First-principles data

With r²SCAN, we obtain for the Au5Ca6Sb(100) surface [#71] a work function of 3.0 eV.

Calculations on the PbS2(11-21) surface [#164] with r2SCAN+rVV10 yield a surface energy of 0.3 J/m2.